First-principles data

ordered Cs0.5K1.5Se [No. 224] by r²SCAN+rVV10 -> volume 41 Å³ per atom